Simulation summary

Task: estimate the r²SCAN+rVV10 result for a two-dimensional (2D) nanosheet of SnMoSe4 (Cm, no. 8) (layer count 4).
Answer: mean distance to the nearest neighbour 2.573 Å, height between the outermost atoms 21.88 Å and mean spacing of the layers 6.165 Å